Computed values

Q: What does r2SCAN+rVV10 give for the (001) surface of RuAsSe (space group P-1, No. 2)?
A: The surface energy is 1.27 J/m2.

Task: estimate the r2SCAN result for the (001) surface of NaRuO2 (space group C2/m).
Answer: surface energy 1.21 J/m2

Task: estimate the r2SCAN result for the (101) surface of Pt2SnO6 (space group Pm, No. 6).
Answer: surface energy 0.58 J/m2

Task: estimate the r2SCAN result for the (311) surface of KBaBiNbO6 (space group F-43m) (remark: perhaps lowered by a distortion).
Answer: surface energy 0.60 J/m2

Task: estimate the r2SCAN result for the (11-28) surface of YNbB4 (space group P6/mmm, No. 191).
Answer: surface energy 2.34 J/m2

Q: What does r2SCAN give for the (10-14) surface of ZrTi3N3 (space group R3m, No. 160)?
A: The surface energy is 2.16 J/m2.

Q: What does r2SCAN give for the (10-10) surface of CoZn3 (space group P63/mmc, No. 194)?
A: The surface energy is 1.09 J/m2.

Q: What does r2SCAN+rVV10 give for the (110) surface of AcMgSb2 (space group Pbcm, No. 57)?
A: The surface energy is 0.75 J/m2.

Q: What does r2SCAN+rVV10 give for the (131) surface of ordered Cd0.5Zn0.5As2 (space group F222, No. 22)?
A: The surface energy is 0.67 J/m2.

Task: estimate the r2SCAN+rVV10 result for the (11-23) surface of Na2SnGeI3Br3 (space group R3).
Answer: surface energy 0.20 J/m2

Task: estimate the r2SCAN+rVV10 result for the (01-11) surface of Au2Sn (space group P-3m1, No. 164).
Answer: surface energy 0.63 J/m2

Q: What does r2SCAN+rVV10 give for the (310) surface of CdTe3 (space group Im-3m, No. 229)?
A: The surface energy is 0.39 J/m2.